hexagonal Mn3BaAs3(0001) surface in P63/m, slab thickness = 4.1 Å
functional: PBEsol+DMFT
max. long-lived d moment (PM state): 0.660 Bohr magnetons
largest unscreened (instantaneous) d-shell local moment: 2.141 Bohr magnetons